Q: What does DFT-r2SCAN give for Eu2HfO5 [Imm2]?
A: The density is 8.24 g/cm³, the energy above competing phases is 40 meV/atom and the cohesive energy is 6.50 eV/atom.

Task: estimate the optB86b-vdW result for ClLuO [R3̄m].
Answer: density 6.85 g/cm³ and energy above competing phases -101 meV/atom

Q: What does DFT-r2SCAN give for Pt₂ScSn₂ [P2₁/m]?
A: The density is 10.82 g/cm³, the cohesive energy is 5.23 eV/atom and the states at Fermi level is 0.366 per eV per atom.

Task: estimate the DFT-r2SCAN result for AgCo₃CrS₅ [R3m].
Answer: density 4.41 g/cm³ and cohesive energy 4.11 eV/atom

Task: estimate the optB86b-vdW result for LiAuI4 [P21/c].
Answer: density 5.88 g/cm³ and energy above competing phases 11 meV/atom

Task: estimate the DFT-r2SCAN result for LiO₃Ta [Im3̄].
Answer: density 7.31 g/cm³, energy above competing phases 42 meV/atom and cohesive energy 6.51 eV/atom
Experiment gives LiO3Ta (R3c) a density of 7.5 g/cm³ (single crystal).

Task: estimate the DFT-r2SCAN result for CeB3C3 [Pm-3n].
Answer: density 5.93 g/cm³, energy above competing phases 303 meV/atom and cohesive energy 6.60 eV/atom

Task: estimate the DFT-r2SCAN result for Co₂Sc₃Sn [P4̄m2].
Answer: density 5.34 g/cm³, energy above competing phases 393 meV/atom, cohesive energy 4.23 eV/atom and states at Fermi level 0.95 per eV per atom